| Formula | Case | Functional | Remark | Gibbs free energy change at 25 °C from the separated reactants to transition state 1 (Si-O bond-forming step) [kJ mol⁻¹] |
|---|---|---|---|---|
| hydrolytic Si–H bond scission in Si(SiH3)F2–H promoted by the acid H3O⁺ in aqueous solution (silicon cluster model) | 3 additional explicit water molecules, 1 M etchant, associative mechanism | LC-ωPBE-D3(BJ)/SMD//B3LYP-D4 | this method missed its lab check; no saddle was found, so a constrained structure stands in for it; probably too high, as the hydronium must stay beside the bond | 54.7 |